First-principles data

Tris(tert-butoxy)(hydroxy)silane adsorbed on a full inhibitor layer of (dimethylamino)trimethylsilane (bound by SiMe3(NMe2) → SiC5H14N* + ½ H2; 1.9 per nm²), less one molecule per cell, on bare Ru(0001) (1.57 nm² cell) was studied in transition-state theory on optB88-vdW//r2SCAN+rVV10 (remark: not checked against measurements; with estimated vibrations), where its Arrhenius activation energy of molecular desorption (250 °C) equals 1.32 eV, its log10 of the rate constant of molecular desorption in s⁻¹ (150 °C) equals 4.0, its log10 of the rate constant of molecular desorption in s⁻¹ (250 °C) equals 7.0 and its log10 of the rate constant of molecular desorption in s⁻¹ (350 °C) equals 9.0. Within r2SCAN+rVV10, the reaction [C6H6N]* + WCl5 → Cl* + [C6H6N]WCl4 at a full inhibitor layer of aniline (bound by aniline → C6H6N* + ½ H2; 4.5 per nm²) on clean TiN (100) facet (1.78 nm² cell) (remark: not checked against measurements; from a constrained structure, not a true saddle; the top may be a constrained point on the way into the layer) is found to have a transition-state energy (relative to the separated reactants) of 0.87 eV. HfCl4 adsorbed on a full inhibitor layer of pinacolborane (bound by HBpin + H* → BC6H12O2* + H2; 3.3 per nm²), less one molecule per cell, on amorphous HfO2 with 6.7 OH per nm² (1.19 nm² cell) was studied in HSE06-D3(BJ)//r2SCAN+rVV10 (remark: not checked against measurements; it binds more strongly between the inhibitors; one patch of a glass that a learned potential made), where its molecular adsorption energy (negative if bound) equals -0.76 eV. Within transition-state theory on optB88-vdW//r2SCAN+rVV10, the reaction Hf(NMe2)4 → Hf(NMe2)3* + NMe2* (Hf(NMe2)4 = tetrakis(dimethylamido)hafnium) at a full inhibitor layer of (dimethylamino)dimethyl(3,3,3-trifluoropropyl)silane (bound by SiMe2(C2H4CF3)(NMe2) → SiC6H13NF3* + CH3*; 1.3 per nm²) on clean tungsten (110) surface (1.48 nm² cell, gas at 10 Pa) (remark: not checked against measurements; an unconfirmed saddle; the inhibitors move aside, over an unknown barrier; with estimated vibrations) is found to have a log10 of the rate constant of the reaction from the adsorbed state in s⁻¹ (250 °C) of -2.0.